{"formula": "free-standing (110) slab of polar orthorhombic (Pca21) HfO2 with 8 cation layers", "case": "polar axis c, at +3% biaxial strain, bare", "xc": "one-shot HSE06 on r²SCAN+rVV10 orbitals and geometries", "remark": "not checked against measurements; it may have no barrier to the lower form; only metastable", "γ_surf (mean of both faces, relative to the equally strained crystal) [J/m²]": 1.5, "total energy minus that of the strain-free bulk P21/c structure [meV per cation]": 601.5}
{"formula": "free-standing (010) slab of polar orthorhombic (Pca21) Hf0.5Zr0.5O2 with 6 cation layers", "case": "polar axis c, Hf and Zr in alternate planes, bare", "xc": "PBEsol on r²SCAN+rVV10 geometries", "remark": "not checked against measurements; it may have no barrier to the lower form; only metastable", "γ_surf (mean of both faces) [J/m²]": 1.8, "E − E(bulk monoclinic P21/c) [meV per cation]": 553.9, "abs. face-to-face vacuum-level offset [eV]": 0.00}